DFT (r2SCAN) gives monoclinic Sc2GaBP4 in No. 6 a mean distance from the Sc site to its 4 nearest neighbours of 2.664 Å.